Computed values

Q: What does HSE06 give for NaAlSe2 (C2/c, No. 15)?
A: The calculated least direct gap is 3.42 eV and the calculated band gap with spin-orbit coupling is 3.41 eV.

Q: What does r2SCAN give for Nd2MgSiO6 (P2_1/c, No. 14)?
A: The density is 6.74 g/cm³ and the energy above competing phases is 43 meV/atom.